Compound	System	Theory	Remark	Result
OH-terminated α-cristobalite SiO2(101) bearing 4.9 single Si–OH groups per square nanometer	C atom (in a molecule with no bond to the surface; bonded to 3 H and N; one of 4 alike) of intact adsorbed Hf(NEtMe)4, coverage = 0.61/nm2	PBEsol ΔSCF on r2SCAN+rVV10 geometries	not checked against measurements; at best metastable, as a reacted form is lower	C 1s core-level shift (CLS) vs. C bonded to 3 H and N in gas-phase TEMAH, averaged over 4 such atoms 0.01 eV
hydroxylated monoclinic HfO2(-111), with 2.3 terminal OH and 2.3 bridging OH per nm²	C atom (bonded to 3 H and C; one of 3 alike) of intact adsorbed dicobalt hexacarbonyl tert-butylacetylene, coverage 0.76 per nm²	r2SCAN ΔSCF on r2SCAN+rVV10 geometries	not checked against measurements; less sure, as electrons probably drifted into a level that the hole pulls down	core-level C 1s binding-energy shift (relative to C bonded to 3 H and C in gaseous CCTBA) -0.04 eV; final-state (screening) part of the C 1s shift (relative to C bonded to 3 H and C in gaseous CCTBA) -0.63 eV
adsorbate-free CoSi2(111) cut to expose an intact Si-Co-Si sandwich layer	C atom (bonded to N and 2 C; one of 2 alike) of intact adsorbed benzotriazole, coverage = 0.91/nm2	PBEsol ΔSCF on r2SCAN+rVV10 geometries	not checked against measurements	core-level C 1s binding-energy shift (relative to C bonded to N and 2 C in gaseous benzotriazole, a mean over 2 such atoms, after adding the adsorbate-free surface's work function) -0.26 eV
amorphous Al2O3 with 7.2 F per nm²	C atom (bonded to H, 2 C and Pt; one of 3 alike) of intact adsorbed Pt(MeCp)Me3, coverage 0.90 per nm²	HSE06 ΔSCF on r2SCAN+rVV10 geometries	not checked against measurements; one small patch, and a learned potential made the glass; the surface is metastable, as it has a lower form	core-level C 1s binding-energy shift (relative to C bonded to H, 2 C and Pt in gaseous Pt(MeCp)Me3, a mean over 3 such atoms) 0.68 eV
amorphous InGaZnO4 with 6.9 OH groups/nm²	C atom (in C6H18HfN3; bonded to 3 H and N; C-N 1.45 Å; one of 5 alike) of the adsorbed product of the step O-H* + Hf(NMe2)4 → O-Hf(NMe2)3* + HNMe2, coverage = 0.86/nm2	r2SCAN ΔSCF on r2SCAN+rVV10 geometries	not checked against measurements; one small patch, and a learned potential made the glass; the surface is metastable, as it has a lower form; the product may have lower forms	core-level C 1s binding-energy shift relative to C bonded to 3 H and N in gaseous Hf(NMe2)4, a mean over 8 such atoms -0.93 eV; initial-state component of the C 1s core-level shift (CLS) with respect to C bonded to 3 H and N in the free Hf(NMe2)4 molecule, averaged over the 8 such atoms 0.22 eV; final-state (screening) contribution to the C 1s core-level shift relative to C bonded to 3 H and N in gaseous Hf(NMe2)4, a mean over 8 such atoms -1.15 eV
hydroxylated hexagonal La2O3(0001), with 10.0 OH per nm²	C atom (in C9H24HfN3; bonded to 3 H and C; one of 3 alike) of the adsorbed product of the step O-H* + Hf(NEtMe)4 → O-Hf(NEtMe)3* + HNEtMe, coverage 0.83 per nm²	HSE06 ΔSCF on r2SCAN+rVV10 geometries	not checked against measurements; one of several forms of this termination; the surface is metastable, as it has a lower form; the product may have lower forms; a little less sure, as it converged slowly	C 1s CLS (ref.: C bonded to 3 H and 1 C in gaseous Hf(NMeEt)4) -1.23 eV
clean hexagonal 4H-SiC(11-20)	C atom (in C2H5O; bonded to 2 H, O and C) of reacted EtOH (split into C2H5O (on Si) and H (on C)), coverage = 0.93/nm2	HSE06 ΔSCF on r2SCAN+rVV10 geometries	not checked against measurements; other products may be lower	ΔBE C 1s vs. C bonded to 2 H, O and C in EtOH(g) -1.25 eV
hydroxylated monoclinic ZrO2 (-111) facet with 4.5 μ-OH groups per nm²	C atom (in C9H17N2O3Zr; bonded to H, 2 C and Zr; one of 5 alike) of the adsorbed product of the step O-Zr(C5H5)(NMe2)2* + O3 → O-Zr(C5H5)(NMe2)(NMeCH2-OOOH)* (earlier: ZrCp(NMe2)3 binds at O-H and loses NMe2 as HNMe2), coverage = 0.75/nm2	PBEsol ΔSCF on r2SCAN+rVV10 geometries	not checked against measurements; the product may have lower forms	carbon 1s core-level binding-energy shift relative to carbon bonded to H, 2 carbon and Zr in gaseous cyclopentadienyltris(dimethylamino)zirconium -0.66 eV